{"compound": "a regular O atom (as a self-trapping site) near the interface of amorphous HfO2 on amorphous InGaZn4O7", "system": "2.3 Å into the amorphous InGaZn4O7 from interface 2, at a site bonded to 1 Ga + 1 In + 1 Zn", "method": "DFT-r2SCAN", "remark": "one site in one model; the same calculation in HSE06 missed its lab check", "transition level above valence band of amorphous InGaZn4O7 (+1/0) [eV]": 0.20}